{"formula": "the third transition state in the aqueous cleavage of the Si-O bond of Si(OH)2F-OSi(OH)3 (a cluster model of SiO2) by HF2⁻ with NH4⁺", "case": "3 further explicit waters, etchant at 1 mol/L, its parts already together, associative path; at this point: Si-O breaks", "xc": "ωB97M-V/SMD//B3LYP-D4", "WBI(Si–O_leaving)": 0.20, "IAO partial charge of the central Si [e]": 2.01, "IAO partial charge of the leaving oxygen atom [e]": -0.89}